{"compound": "pristine W(110)", "system": "reaction HfCp(NMe2)3 → Hf(C5H5)(NMe2)2* + NMe2* (HfCp(NMe2)3 = (cyclopentadienyl)tris(dimethylamido)hafnium) at a full inhibitor layer of HCOOH (bound by HCOOH → CHO2* + ½ H2; 7.4 per nm²), 1.48 nm² cell, gas at 10 Pa", "method": "transition-state theory on rev-vdW-DF2//r²SCAN+rVV10", "remark": "not checked against measurements; from a constrained structure, not a true saddle; the inhibitors move aside, over an unknown barrier; with estimated vibrations", "log10 of the rate constant of the reaction from the adsorbed state in s⁻¹ (250 °C)": -34.0}
{"compound": "chlorinated α-Al2O3(0001), with 5.1 terminal Cl and 5.1 bridging OH per nm²", "system": "etch step *AlCl + *O + HF(g) + H2O(g) → *AlCl-F + *O-H + H2O(g) (HF splitting its H-F bond over AlCl and O, with H2O as the proton's relay), 1.37 nm² cell", "method": "RPBE//r²SCAN+rVV10", "remark": "not checked against measurements; a barrierless path may exist; a higher saddle may lie on the way; the saddle covers only a later part of the step; the saddle covers only part of the step", "reverse barrier (from the adsorbed products) [eV]": 0.54}
{"compound": "hydroxylated monoclinic HfO2(-111), with 2.3 terminal OH and 2.3 bridging OH per nm²", "system": "C atom (in C7H9Ru; bonded to 3 H and C) of the adsorbed product of the step O-H* + Ru(EtCp)2 → O-Ru(EtCp)* + EtCpH, coverage 0.76 per nm²", "method": "r²SCAN ΔSCF on r²SCAN+rVV10 geometries", "remark": "not checked against measurements; the product may have lower forms", "core-level C 1s binding-energy shift (relative to C bonded to 3 H and C in gaseous Ru(EtCp)2) [eV]": -0.46, "initial-state part of the C 1s shift (relative to C bonded to 3 H and C in gaseous Ru(EtCp)2) [eV]": 0.37, "final-state (screening) part of the C 1s shift (relative to C bonded to 3 H and C in gaseous Ru(EtCp)2) [eV]": -0.83}
{"compound": "F-terminated amorphous SiO2 (4.1 F nm⁻²)", "system": "surface O atom (bonded to Si, and to C of the adsorbate; 2.1 Å below the adsorbate-free surface's top heavy atom) beside reacted butanal (inserted into a surface Si-O bond), coverage 0.69 per nm²", "method": "HSE06 ΔSCF on r²SCAN+rVV10 geometries", "remark": "its lab check passed, but had no case like this; one small patch, and a learned potential made the glass; the surface is metastable, as it has a lower form; other products may be lower", "core-level O 1s binding energy (from the vacuum level of the adsorbate-free surface, calibrated to one measured line) [eV]": 538.39, "core-level O 1s binding-energy shift (relative to the substrate's own line) [eV]": -0.41}